formula & symmetry & method & near-Fermi-level density of states (DOS, window half-width ≈ 0.4 eV) [states/eV per atom] \\
\hline
WRu$_2$In & No. 225 & vdW-DF-cx & 1.190 \\